Q: What does PET-OMat-S (machine-learned potential) give for Al substituting for Sn in Sn2Ge3Si3 in Amm2 (1 in 8)?
A: The substitution energy is -0.1 eV.

Task: estimate the SG4 result for a Cd_In center in InPd3Hf2 in No. 164 (1 in 6) (remark: doubtful: it includes the strain energy of another functional's geometry).
Answer: substitution energy 0.4 eV

Task: estimate the DFT (LDA) result for Zn substituting for S in beta-GaS in P63/mmc (1 in 16) (remark: doubtful: it includes the strain energy of another functional's geometry).
Answer: substitution energy 3.5 eV

Task: estimate the DFT (r2SCAN) result for an I_S center (site 3 of 5) in Hf3S5Te in No. 156 (1 in 20) (remark: doubtful: it includes the strain energy of another functional's geometry).
Answer: substitution energy 1.2 eV

Q: What does PET-OMat-S (machine-learned potential) give for a N_P center (6-fold site) in monoclinic WP2 (1 in 24)?
A: The substitution energy is 1.3 eV.

Q: What does SevenNet-l3i5 (machine-learned potential) give for an As_S center in In2GeSTe2 in No. 107 (1 in 5)?
A: The substitution energy is 0.5 eV.

Task: estimate the r2SCAN-L result for an Au_Li center in Ta4SrLi3O12 in No. 204 (1 in 6) (remark: doubtful: it includes the strain energy of another functional's geometry).
Answer: substitution energy 5.1 eV

Q: What does PET-OMat-S (machine-learned potential) give for a Sn_Hf center in HfB2 in No. 164 (1 in 18)?
A: The substitution energy is 6.7 eV.

Task: estimate the DFT-PBEsol result for In substituting for Sn in K2SnHfSe4 in P2/m (1 in 4).
Answer: substitution energy 0.1 eV

Q: What does PET-OMat-S (machine-learned potential) give for a Hg_In center in AlIn4As5 in No. 82 (1 in 16)?
A: The substitution energy is 1.0 eV.

Q: What does AM05 give for a Pt_Ag center (site 3 of 4) in Ag2TeS in No. 1 (1 in 16) (remark: doubtful: it includes the strain energy of another functional's geometry)?
A: The substitution energy is 0.0 eV.

Q: What does DFT-PBEsol give for a N_O center (next to 2 Te) in Rb2TeO4 in No. 139 (1 in 20)?
A: The substitution energy is 4.6 eV.

Q: What does DFT (r2SCAN) give for a Si_Sb center in Rh2BaSb in No. 166 (1 in 8)?
A: The substitution energy is 0.1 eV.

Task: estimate the DFT-PBEsol result for a Br_S center (5-fold site) in AgLaBaS3 in No. 63 (1 in 18).
Answer: substitution energy 0.5 eV

Task: estimate the DFT-PBEsol result for Sc substituting for Zn (site 2 of 3) in 6H-ZnS in P63mc (1 in 18).
Answer: substitution energy -0.5 eV

Q: What does hybrid DFT (HSE06) give for In substituting for Sn (next to 2 Ge and 2 Sn) in SnGe3 in P-1 (1 in 8) (remark: doubtful: it includes the strain energy of another functional's geometry)?
A: The substitution energy is 0.2 eV.